First-principles data

| Formula | Symmetry | System | Functional | Remark | Formation enthalpy [eV] |
|---|---|---|---|---|---|
| MgSc4In3 | Pmma, #51 | neutral vacancy on the scandium sublattice (V_Sc) (site 1 of 2), 32-atom simulation cell, with respect to the elemental phases | hybrid DFT (HSE06) | doubtful: it includes the strain energy of another functional's geometry | 1.56 |